Computed values

gaseous TiI4 (name: titanium tetraiodide) was studied in binary-encounter-Bethe (BEB) theory on Hartree-Fock orbitals with an ωB97M-V threshold (remark: not checked against measurements; Hartree-Fock's electronic state may differ from DFT's), where its total electron-impact ionization cross section at 10 eV equals 0.488 Å², its total electron-impact ionization cross section at 12 eV equals 2.23 Å², its total electron-impact ionization cross section at 15 eV equals 6.96 Å², its total electron-impact ionization cross section at 20 eV equals 13.1 Å², its total electron-impact ionization cross section at 30 eV equals 19.7 Å² and its total electron-impact ionization cross section at 50 eV equals 23.3 Å².
gas-phase negative ion formation via e⁻ + CdCl₂ → CdCl + Cl⁻ was studied in ωB97M-V//ωB97X-D3(BJ) (remark: not checked against measurements), where its thermodynamic energy threshold E_thr at 0 K equals 0.38 eV.
perovskite (SrTiO₃)_8 containing 4 substitutional Ca at Sr positions (one quasi-random cell, (111) film at 0% biaxial strain, space group P1, pseudocubic axes a ≤ b ≤ c, single domain at 0 K and fixed strain) was studied in r²SCAN+rVV10 with PBEsol's Born charges and ε∞ (remark: this method missed its lab check; the perovskite cell's tilts and polarity may come from its cation order; a very soft mode makes the permittivity uncertain normal to the film; the cell is polar, so this may be a frozen ferroelectric's response; omits the quantum motion that keeps real SrTiO3 non-polar), where its static relative permittivity εr (lowest principal value) equals 42.8, its middle principal value of the diagonalised static permittivity tensor equals 161 and its largest principal static dielectric constant equals 510.
Within PBEsol, the copper–vacancy pair (V_{Ag}–Cu_{Ag}) in Ag (in the energetically most favorable arrangement on its migration route) (remark: a rival form or path lies close; this method missed its lab check) is found to have a diagonal component of the isotropic elastic dipole tensor, P11 = P22 = P33 (positive for lattice expansion) of -7.5 eV.